1. hydroxylated β-Ga2O3(010) (5.8 terminal OH/nm², 5.8 bridging OH/nm²), C atom (in C5H7O2; bonded to 3 H and C; 2.8 Å above the adsorbate-free surface's top heavy atom) of reacted acetylacetone (enol) (split into C5H7O2 (on Ga) and H (on O)), at a coverage of 0.73/nm²: r²SCAN ΔSCF on r²SCAN+rVV10 geometries (remark: its lab check passed, but had no case like this; other products may be lower) C 1s binding energy (referenced to the vacuum level of the adsorbate-free surface, calibrated to one measured line) 290.64 eV
2. bare Si0.5Ge0.5(100), with buckled dimers (p(2×2)), C atom (in C4H10AlO; bonded to H, O and 2 C) of reacted AlMe2(OiPr) (split into C4H10AlO (on Ge and Si) and CH3 (on Si)), coverage 0.82 per nm²: r²SCAN ΔSCF on r²SCAN+rVV10 geometries (remark: its lab check passed, but had no case like this; one random arrangement of the alloy; other products may be lower; less sure, as electrons probably drifted into a level that the hole pulls down) C 1s binding energy (referenced to the vacuum level of the adsorbate-free surface, calibrated to one measured line) 292.18 eV
3. hydroxylated monoclinic ZrO2(001), with 7.5 bridging OH per nm², C atom (in C5H7O2; bonded to H and 2 C) of reacted acetylacetone (enol) (split into C5H7O2 (on Zr) and H (on O)), coverage 0.93 per nm²: PBEsol ΔSCF on r²SCAN+rVV10 geometries (remark: its lab check passed, but had no case like this; other products may be lower) C 1s binding energy (referenced to the vacuum level of the adsorbate-free surface, calibrated to one measured line) 289.02 eV
4. amorphous Si3N4 (NH2: 4.3 nm⁻², NH: 4.3 nm⁻²), C atom (in a molecule with no bond to the surface; bonded to 3 H and C; one of 2 alike) of intact adsorbed iPrOH, at a coverage of 0.86/nm²: PBEsol ΔSCF on r²SCAN+rVV10 geometries (remark: its lab check passed, but had no case like this; one small patch, and a learned potential made the glass; the surface is metastable, as it has a lower form) C 1s binding energy (referenced to the vacuum level of the adsorbate-free surface, calibrated to one measured line) 289.13 eV
5. AlN(10-10) surface with every topmost Al capped by one NH2 and every topmost N by one H, C atom (in C2H8AlN2; bonded to 3 H and C) of the adsorbed product of the step N-AlEt2* + N2H4 → N-AlEt(NHNH2)* + C2H6 (earlier: AlEt3 monomer binds at N-H and loses Et as C2H6), at a coverage of 1.08/nm²: PBEsol ΔSCF on r²SCAN+rVV10 geometries (remark: its lab check passed, but had no case like this; the product may have lower forms) C 1s binding energy (referenced to the vacuum level of the adsorbate-free surface, calibrated to one measured line) 288.89 eV
6. α-Al2O3 (0001) (hydroxylated, bridging OH: 15.3 nm⁻²), C atom (in a molecule with no bond to the surface; bonded to 2 H and 2 C; one of 2 alike) of intact adsorbed BuNH2, at a coverage of 0.73/nm²: HSE06 ΔSCF on r²SCAN+rVV10 geometries C 1s binding energy (referenced to the vacuum level of the adsorbate-free surface, calibrated to one measured line) 289.58 eV
7. Ir(111)-(2×2) with 0.25 ML of O in fcc sites, C atom (in C3CoNO4; bonded to O, and to O and Ir of the surface) of reacted Co(CO)3(NO) (split into C2CoNO3 (on Ir) and CO (on Ir and O)), at a coverage of 0.98/nm²: RPBE ΔSCF on r²SCAN+rVV10 geometries (remark: its lab check passed, but had no case like this; other products may be lower) binding energy of the C 1s photoemission line (zero at the Fermi level, calibrated using one measured line) 286.44 eV
8. bare (001) surface of monoclinic HfO2, C atom (in C4H10Al; bonded to 2 H, C and Al, and to Hf of the surface) of reacted AlEt3 (split into C4H10Al (on Hf and O) and C2H5 (on Hf)), at a coverage of 0.95/nm²: HSE06 ΔSCF on r²SCAN+rVV10 geometries (remark: its lab check passed, but had no case like this; the surface is metastable, as it has a lower form; other products may be lower) C 1s binding energy (referenced to the vacuum level of the adsorbate-free surface, calibrated to one measured line) 288.91 eV
9. structurally distorted (100)-oriented cubic TaN with a bare surface, C atom (bonded to 3 H and Al, and to Ta of the surface) of intact adsorbed AlMe2Cl, at a coverage of 0.65/nm²: PBEsol ΔSCF on r²SCAN+rVV10 geometries (remark: its lab check passed, but had no case like this; the thin slab distorts; the surface is metastable, as it has a lower form; the slab is probably too thin, so it may be 0.4 eV off) binding energy of the C 1s photoemission line (zero at the Fermi level, calibrated using one measured line) 284.59 eV
10. clean W(110), C atom (in C5H7CuO2; bonded to H and 2 C, and to 2 W of the surface) of the adsorbed product of the step Cu(acac)2 → Cu(acac)* + acac*, at a coverage of 0.88/nm²: RPBE ΔSCF on r²SCAN+rVV10 geometries (remark: its lab check passed, but had no case like this; the product may have lower forms) binding energy of the C 1s photoemission line (zero at the Fermi level, calibrated using one measured line) 284.46 eV
11. clean Co(0001), C atom (bonded to H, 2 C and Hf; one of 10 alike) of intact adsorbed HfCp2Cl2, at a coverage of 1.19/nm²: r²SCAN ΔSCF on r²SCAN+rVV10 geometries (remark: its lab check passed, but had no case like this; the hole is probably overscreened in this small cell; a charge-transfer final state, so the main line may lie higher) binding energy of the C 1s photoemission line (zero at the Fermi level, calibrated using one measured line) 285.11 eV
12. α-cristobalite SiO2(101) with 2.4 OSiMe3 and 2.4 OH per nm², C atom (in a molecule with no bond to the surface; bonded to H and 2 N; C-N 1.32 to 1.35 Å) of intact adsorbed 1,2,4-triazole, coverage 0.61 per nm²: PBEsol ΔSCF on r²SCAN+rVV10 geometries (remark: its lab check passed, but had no case like this; one of several forms of this termination) C 1s binding energy (referenced to the vacuum level of the adsorbate-free surface, calibrated to one measured line) 291.21 eV
13. bare Ta(110), C atom (in C3H7O; bonded to 3 H and C; one of 2 alike) of reacted iPrOH (split into C3H7O (on Ta) and H (on Ta)), coverage 0.81 per nm²: r²SCAN ΔSCF on r²SCAN+rVV10 geometries (remark: other products may be lower) binding energy of the C 1s photoemission line (zero at the Fermi level, calibrated using one measured line) 284.85 eV
14. bare Cu2O(111), C atom (in CH3; bonded to 3 H, and to O of the surface) of reacted AlMe2(OiPr) (split into C4H10AlO (on Cu and O) and CH3 (on O)), coverage 0.81 per nm²: PBEsol ΔSCF on r²SCAN+rVV10 geometries (remark: its lab check passed, but had no case like this; another termination may be more stable; the surface is metastable, as it has a lower form; includes a rearrangement of the slab; other products may be lower; less sure, as electrons probably drifted into a level that the hole pulls down) C 1s binding energy (referenced to the vacuum level of the adsorbate-free surface, calibrated to one measured line) 291.33 eV
15. bare hexagonal La2O3(0001) surface, C atom (in C3H9Si; bonded to 3 H and Si; one of 3 alike) of reacted SiMe3Cl (split into C3H9Si (on O) and Cl (on La)), at a coverage of 0.83/nm²: HSE06 ΔSCF on r²SCAN+rVV10 geometries (remark: its lab check passed, but had no case like this; other products may be lower; a little less sure, as it converged slowly) C 1s binding energy (referenced to the vacuum level of the adsorbate-free surface, calibrated to one measured line) 289.04 eV
16. a-InGaZnO4 with OH coverage of 6.9 nm⁻², C atom (in C12H33N4Zr; bonded to 2 H, N and C; one of 4 alike) of reacted Zr(NEtMe)4 (turned into C12H33N4Zr (with H from the slab, on Ga and O)), at a coverage of 0.43/nm²: r²SCAN ΔSCF on r²SCAN+rVV10 geometries (remark: its lab check passed, but had no case like this; one small patch, and a learned potential made the glass; the surface is metastable, as it has a lower form; other products may be lower) C 1s binding energy (referenced to the vacuum level of the adsorbate-free surface, calibrated to one measured line) 290.27 eV
17. clean Mo(110), C atom (bonded to H, 2 C and Mg, and to Mo of the surface; one of 2 alike) of intact adsorbed MgCp2, at a coverage of 0.89/nm²: PBEsol ΔSCF on r²SCAN+rVV10 geometries (remark: its lab check passed, but had no case like this; partly dissociated, with a bond stretched by over 18%) binding energy of the C 1s photoemission line (zero at the Fermi level, calibrated using one measured line) 284.42 eV
18. clean Cu(111), C atom (in C4CoO4; bonded to O and Co; one of 2 alike) of reacted Co2(CO)8 (split into 2 × C4CoO4 (on Cu)), at a coverage of 1.14/nm²: RPBE ΔSCF on r²SCAN+rVV10 geometries (remark: its lab check passed, but had no case like this; other products may be lower) binding energy of the C 1s photoemission line (zero at the Fermi level, calibrated using one measured line) 286.50 eV
19. clean Ru(0001), C atom (in C7H9; bonded to 3 C, and to Ru of the surface) of the adsorbed product of the step Ru(EtCp)2 → Ru(EtCp)* + EtCp*, at a coverage of 0.99/nm²: PBEsol ΔSCF on r²SCAN+rVV10 geometries (remark: its lab check passed, but had no case like this; the product may have lower forms) binding energy of the C 1s photoemission line (zero at the Fermi level, calibrated using one measured line) 284.78 eV
20. bare InAs(110), C atom (in CH3O; bonded to 3 H and O) of the adsorbed product of the step MeOH → OMe* + H* (MeOH dissociates at a bond to H), coverage 0.64 per nm²: HSE06 ΔSCF on r²SCAN+rVV10 geometries (remark: its lab check passed, but had no case like this; the product may have lower forms) C 1s binding energy (referenced to the vacuum level of the adsorbate-free surface, calibrated to one measured line) 289.96 eV
21. Si(100)-(2×1), with one H on each dimer atom, C atom (in C8H18N2Ni; bonded to 3 H and C; C-C 1.50 Å) of the adsorbed product of the step Si-H* + Ni(iPr-amd)2 → Si-Ni(iPr-amd)* + HiPr-amd (iPr-amd = N,N'-diisopropylacetamidinato), coverage 0.85 per nm²: PBEsol ΔSCF on r²SCAN+rVV10 geometries (remark: its lab check passed, but had no case like this; the product may have lower forms) C 1s binding energy (referenced to the vacuum level of the adsorbate-free surface, calibrated to one measured line) 290.44 eV
22. pristine NiAl (110) facet, C atom (in a molecule with no bond to the surface; bonded to 3 H and C) of intact adsorbed Pt(MeCp)Me3, at a coverage of 1.08/nm²: r²SCAN ΔSCF on r²SCAN+rVV10 geometries (remark: its lab check passed, but had no case like this) binding energy of the C 1s photoemission line (zero at the Fermi level, calibrated using one measured line) 284.86 eV
23. TiN(111) with NH adsorbed at 100% of the lattice positions that the next N atoms would occupy, C atom (bonded to 3 H and O; one of 4 alike) of intact adsorbed Hf(OMe)4, at a coverage of 1.08/nm²: RPBE ΔSCF on r²SCAN+rVV10 geometries (remark: its lab check passed, but had no case like this; an idealized termination; the hole is probably overscreened in this small cell) binding energy of the C 1s photoemission line (zero at the Fermi level, calibrated using one measured line) 286.20 eV
24. p(2×2) asymmetric-dimer reconstruction of clean Ge(100), C atom (in C2H6N; bonded to 3 H and N; one of 2 alike) of the adsorbed product of the step Ta(NMe2)5 → Ta(NMe2)4* + NMe2*, at a coverage of 0.78/nm²: HSE06 ΔSCF on r²SCAN+rVV10 geometries (remark: its lab check passed, but had no case like this; the product may have lower forms) C 1s binding energy (referenced to the vacuum level of the adsorbate-free surface, calibrated to one measured line) 290.33 eV